formula, symmetry, functional, result
HfAuGe2, P4/nmm, DFT-r2SCAN, closest Au–Au contact distance 2.76 Å; closest Ge–Ge contact distance 2.76 Å; nearest-neighbour bond length d(Au–Ge) 2.77 Å; nearest-neighbour bond length d(Hf–Ge) 2.82 Å
SrZrO2S, #99, DFT-r2SCAN, nearest-neighbour bond length d(Zr–O) 2.07 Å; nearest-neighbour bond length d(Zr–S) 2.46 Å; nearest-neighbour bond length d(Sr–O) 2.56 Å
MnCu5Ga2, #123, DFT-r2SCAN, closest Cu–Cu contact distance 2.51 Å; nearest-neighbour bond length d(Cu–Ga) 2.51 Å; nearest-neighbour bond length d(Mn–Cu) 2.56 Å
CsSn2VBr8, #2, r²SCAN+U+rVV10, nearest-neighbour bond length d(V–Br) 2.52 Å; nearest-neighbour bond length d(Sn–Br) 2.75 Å; nearest-neighbour bond length d(Cs–Br) 3.54 Å
Na3NbBr7, #8, r²SCAN+rVV10, nearest-neighbour bond length d(Nb–Br) 2.55 Å; nearest-neighbour bond length d(Na–Br) 2.73 Å
PmCuPBr, #166, r²SCAN+rVV10, nearest-neighbour bond length d(Cu–P) 2.38 Å; nearest-neighbour bond length d(Pm–P) 2.81 Å; nearest-neighbour bond length d(Pm–Br) 3.00 Å
Ti6InC, R-3, DFT-r2SCAN, nearest-neighbour bond length d(Ti–C) 2.08 Å; nearest-neighbour bond length d(Ti–In) 2.93 Å
BaCo2(AsO4)2, P-1, r²SCAN+U, nearest-neighbour bond length d(As–O) 1.67 Å; nearest-neighbour bond length d(Co–O) 2.00 Å; nearest-neighbour bond length d(Ba–O) 2.73 Å
VRh5Ir6, #71, DFT-r2SCAN, nearest-neighbour bond length d(Rh–Ir) 2.63 Å; nearest-neighbour bond length d(V–Rh) 2.66 Å; closest Rh–Rh contact distance 2.67 Å; nearest-neighbour bond length d(V–Ir) 2.67 Å
Ba2AlGe2, #72, DFT-r2SCAN, nearest-neighbour bond length d(Al–Ge) 2.59 Å; nearest-neighbour bond length d(Ba–Al) 3.38 Å
Sc2NbCo5B2, #127, DFT-r2SCAN, nearest-neighbour bond length d(Co–B) 2.08 Å; nearest-neighbour bond length d(Nb–Co) 2.57 Å; nearest-neighbour bond length d(Sc–B) 2.59 Å
CrPd4Au, C2/m, DFT-r2SCAN, closest Pd–Pd contact distance 2.76 Å; nearest-neighbour bond length d(Cr–Pd) 2.77 Å; nearest-neighbour bond length d(Pd–Au) 2.77 Å